Calculated properties

Sr$_2$SnPbO$_6$ in #123 was studied in PBEsol (remark: doubtful), where its density of states within about 0.2 eV of the Fermi level equals 0.024 states/eV per atom.

Within optB88-vdW, MnZnSe$_2$ in #164 is found to have a net moment of 1.2 μB/atom.

HfSnSi$_2$O$_8$ in #119 was studied in rSCAN, where its hole mass (harmonic mean over directions) equals 2.292 m_e.

Within LDA, WMoCuAl$_5$ in #123 (biaxially strained by -0.8% in the (001) plane) is found to have a volume of 14 Å³/atom.